| crystal | system | theory | remark | largest kinetic energy acquired by a recoiling C atom of the target [eV] |
|---|---|---|---|---|
| graphite(0001) | one impact of a neutral 5 eV Ar atom, incident at 60° from the normal, on a line that passes 1.79 Å from C at the top and 1.37 Å from C at the top, slab at 0 K | r²SCAN molecular dynamics | the total energy wasn't well conserved; one trajectory, not a mean | 0.19 |